Calculated properties

wurtzite-type AlN with indium substituted on 8.33% of the cation sites, no applied stress, one quasirandom Al$_{44}$In$_4$N$_{48}$ supercell, lowest-energy route found for polarity inversion of 48 f.u., path unconstrained by r²SCAN (remark: not checked against measurements) -> switching barrier 88.7 meV per formula unit
electron-induced loss of a singly charged hydrogen cation from gas-phase BHF leaving neutral BF and 2 free electrons by B2GP-PLYP-D3(BJ)//ωB97X-D3(BJ) (remark: not checked against measurements) -> thermochemical threshold energy at 0 K 15.69 eV
pristine Cu(111), reaction HfCp(NMe2)3 → Hf(C5H5)(NMe2)2* + NMe2* (HfCp(NMe2)3 = (cyclopentadienyl)tris(dimethylamido)hafnium) at a full inhibitor layer of butyl(dimethylamino)dimethylsilane (bound by SiMe2(nBu)(NMe2) → SiC8H20N* + ½ H2; 1.3 per nm²), less one molecule per cell,, A = 1.48 nm², P = 10 Pa by transition-state theory on optB88-vdW//r²SCAN+rVV10 (remark: not checked against measurements; the inhibitors move aside, over an unknown barrier; the product can fall back, so it assumes a further step that takes 1 s; with estimated vibrations) -> log10 of the net rate per site in s⁻¹, ignoring competing reactions (150 °C) -5.3, log10 of the net rate per site in s⁻¹, ignoring competing reactions (250 °C) -7.1, log10 of the net rate per site in s⁻¹, ignoring competing reactions (350 °C) -8.7
m-ZrO$_2$, $\mathrm{Ge_{Zr}}$ defect, net spin moment: 0 μB for charge 0, 1 μB for charge -1 by HSE06 (remark: one charge is never the lowest (negative U); such energies were too low in their lab check) -> vertical photoionization energy (electron release from charge -1) 3.21 eV
gas-phase dissociation Zn(OAc)⁺ → Zn + OAc⁺ (rearranged) by ωB97M-V//ωB97X-D3(BJ) (remark: not checked against measurements) -> dissociation energy at 0 K 1.75 eV
BH$_3$* + Cl* → BH$_2$* + HCl* step on the (0001) surface of Ru by r²SCAN+rVV10//rev-vdW-DF2 (remark: the same calculation in rev-vdW-DF2 missed its lab check; no saddle, and the path may rise further) -> energy of the proposed path's top above the separately adsorbed reactants 2.35 eV
amorphous InGaZnO4 (cooled at 3 K/ps), Zn atom (bonded to 4 O at 1.91 to 2.14 Å), defect-free, quenched sample 7 by r²SCAN with semicore states (remark: such values missed their lab check; a learned potential made the glass) -> quadrupole coupling C_Q of ⁶⁷Zn -21.5 MHz
α-quartz SiO2(0001) with 9.7 F per nm², surface F atom (bonded to Si; level with the surface's top heavy atom; one of 7 alike) by r²SCAN ΔSCF on r²SCAN+rVV10 geometries (remark: its lab check passed, but had no case like this) -> core-level F 1s binding energy (from the vacuum level, calibrated to one measured line) 693.46 eV
Hf$_{0.5}$Zr$_{0.5}$O$_2$ (polar orthorhombic, No. 29) doped with Ba and Ta on 6.25% and 12.5% of the cation sites respectively, zero stress, one Hf$_{13}$Zr$_{13}$Ta$_4$Ba$_2$O$_{64}$ special quasirandom structure (SQS) by r²SCAN+rVV10 -> density 8.403 g/cm³, effective polar phonon frequency 289 cm-1
polar orthorhombic (Pca21) HfO2 with Ce on 6.25% of the cation sites, (001) film at 0% biaxial strain, one quasi-random Hf30Ce2O64 cell by r²SCAN+rVV10 (remark: not checked against measurements) -> mean static permittivity (at fixed strain) 22.1, static permittivity normal to the film (at fixed strain) 22.9, mean optical permittivity 4.88, static permittivity along the long axis a (at fixed strain) 19.7, static permittivity along b (at fixed strain) 23.9, static permittivity along the polar axis c (at fixed strain) 22.9
hydroxylated monoclinic HfO2(-111), with 2.3 terminal OH and 2.3 bridging OH per nm², reaction O-H* + O-Hf(NEt2)3* → (O)2Hf(NEt2)2* + HNEt2 (later ligand exchange; following O-H* + Hf(NEt2)4 → O-Hf(NEt2)3* + HNEt2; the grafted Hf is bonded to two O of the surface), 1.31 nm² cell by HSE06-D3(BJ)//r²SCAN+rVV10 (remark: not checked against measurements) -> reaction energy (to the separated products) 1.25 eV, reaction energy (to the separated products, at the best site found) 0.58 eV, reaction energy (to the adsorbed products, before desorption) 0.32 eV, desorption energy of the gaseous product 0.94 eV
MoO$_2$(C$_2$H$_4$)Cl* → MoO$_2$Cl* + C$_2$H$_4$* on Mo(110) by RPBE//rev-vdW-DF2 -> activation barrier from the adsorbed reactant 0.63 eV
Mo1 P1 in P-6m2, WC-type, uniaxial tension along [2-1-10], other stress components relaxed by r²SCAN -> true tensile stress (at 1% tensile strain) 2.93 GPa, true tensile stress (at 2.5% tensile strain) 6.98 GPa, true tensile stress (at 5% tensile strain) 12.8 GPa, true tensile stress (at 7.5% tensile strain) 17.7 GPa, true tensile stress (at 10% tensile strain) 21.5 GPa, true tensile stress (at 12.5% tensile strain) 24.2 GPa
gas-phase ligand-exchange reaction HfF$_4$ + SiH$_2$Cl$_2$ → HfHF$_3$ + SiHCl$_2$F by PBE0-D3(BJ)//ωB97X-D3(BJ) (remark: not checked against measurements) -> reaction enthalpy at 298 K 73.5 kJ/mol
amorphous Si$_{28}$B$_6$P$_4$O$_{75}$ (BPSG, 3 B : 2 P : 14 Si), reaction B-O + NH3 → B-NH2 + H-O of one molecule with one B-O bond, single reaction site chosen for low E$_{product}$, 1.36 Å bond, first shell of attacked B: 3 O, of leaving O: 1 B and 1 Si, θ(B–O–Si) = 149° by transition-state theory on r²SCAN+rVV10 (remark: not checked against measurements; the glass is a bond-switching model; no tunnelling or back reaction) -> log10 of the prefactor in s⁻¹ (including the zero-point term, 25 °C) 15.0, log10 of the rate constant in s⁻¹ (once the molecule is beside the bond, 400 °C) 2.4, log10 of the rate per bond in s⁻¹ (in equilibrium with the gas at 1 bar, 400 °C) 0.1, log10 of the prefactor in s⁻¹ (including the zero-point term, 400 °C) 14.0, log10 of the rate constant in s⁻¹ (once the molecule is beside the bond, 900 °C) 7.0, log10 of the rate per bond in s⁻¹ (in equilibrium with the gas at 1 bar, 900 °C) 2.2
Ni(111) (FM state) with N on one Ni site 2.0 Å deep, N moves off-site on relaxation by r²SCAN+rVV10 on rescaled rev-vdW-DF2 geometries (remark: the same calculation in rev-vdW-DF2 missed its lab check on pure metals) -> substitution energy (N taken from gaseous NH3 minus 3/2 H2, Ni returned to ferromagnetic solid Ni) 2.48 eV, segregation energy (from the like site 4.0 Å deep, negative if this site is favored) -0.55 eV